DFT results

gas-phase reaction MoO2(acac)2 + H2 → MoO2H(acac) + Hacac, acac: acetylacetonato | PBE0-D3(BJ) | magnitude of the imaginary frequency at the transition state: 337 1/cm | breaking H-H bond length in the transition state: 0.836 Å | Mo···O separation in the TS structure for the bond undergoing scission: 3.585 Å | d(O-H) of the forming bond in the transition state: 1.519 Å | d(Mo-H) of the forming bond in the transition state: 1.945 Å
amorphous SiO2 of low density, one HF molecule | transition-state theory on r2SCAN+rVV10 (remark: not checked against measurements; the glass is a bond-switching model; uncertain by an order of magnitude or more; a real film may be far more permeable; in some cells one of the path's saddles is unconfirmed, so the barrier may be too low, or a lower path may be missing) | log10 of the permeation coefficient in mol/(m·s·Pa) (low-pressure limit, 200 °C, median of 5 cells): -12.0 | log10 of the permeation coefficient in mol/(m·s·Pa) (low-pressure limit, 400 °C, median of 5 cells): -12.5 | log10 of the permeation coefficient in mol/(m·s·Pa) (low-pressure limit, 900 °C, median of 5 cells): -12.9